{"formula": "hydrogen interstitial defect in amorphous In-Si-Zn oxide of metal composition In:Si:Zn = 3:1:2", "case": "structure 5, 145 atoms per cell, E_F = E_C, μ = ½E(H2)", "xc": "r2SCAN", "remark": "a learned potential made the glass; not checked against measurements", "lowest defect formation energy over all sites, charge state +1 [eV]": -1.34, "ΔE_f(q = -1) at the lowest-energy site, with q = -1 limited to the hydride [eV]": 0.53}
{"formula": "interstitial H in amorphous In2O3 (in cells of 150 atoms)", "case": "structure 1, 150 atoms per cell, E_F = E_C, μ = ½E(H2)", "xc": "DD-PBE0", "remark": "a learned potential made the glass; not checked against measurements", "lowest defect formation energy over all sites, charge state +1 [eV]": -1.50, "ΔE_f(q = -1) at the lowest-energy site, with q = -1 limited to the hydride [eV]": 1.01}